crystal; space group; case; functional; remark; result
Sc₃VO₇; C222₁, #20; Mo substitutional on vanadium, 1 in 4; GGA-PBEsol; -; "calculated maximum gap around the Fermi energy 1.533 eV; calculated HOMO-LUMO gap 0.000 eV"
Sr₅Al₆; P-6m2, #187; neutral missing Sr atom (14-fold site), 33-atom cell; HSE; -; DOS within ~0.4 eV of E_F 0.546 states/eV per atom
Cs3ZnH5; I4/mcm; B substituting for Zn, 1 in 4; r2SCAN+D3(BJ); -; substitution energy E_sub 0.82 eV
Fr₃Cu₃As₂; R-3m, #166; -; HSE; -; "calculated maximum gap around the Fermi energy 1.844 eV; calculated HOMO-LUMO gap 1.844 eV"
Ti₃Pt₂NiGe₃; Imm2, #44; (010)-oriented surface, 12.3 Å film; HSE; -; CBM depth below vacuum 4.09 eV
D019 WIr₃; P6₃/mmc, #194; (10-10)-oriented surface, 14.3 Å film; MACE-MPA-0 (machine-learned potential); -; surface formation energy 2.94 J/m^2
LuH₂Br; -; neutral missing H atom (10-fold site) in a sheet, 32-atom cell, from the pure elements; GGA-PBEsol; -; energy of formation 1.15 eV
ThPtIn; P-62m, #189; -; N12; -; DOS within ~0.2 eV of E_F 0.445 states/eV per atom
FeNi4Al3; Cmmm; -; r²SCAN; "not the ground state; doubtful"; atomic volume 11.7 Å^3/atom
CdGePAs; Cc, #9; (010)-oriented surface, 4.1 Å film; N12; -; CBM depth below vacuum 4.05 eV
MgV5Ru6; Immm; -; GGA-PBEsol; -; incompressibility 253 GPa
Mn₃B₂; P4/mbm, #127; (101)-oriented surface, 6.4 Å film; r²SCAN; doubtful: it includes the strain energy of another functional's geometry; surface formation energy 3.08 J/m^2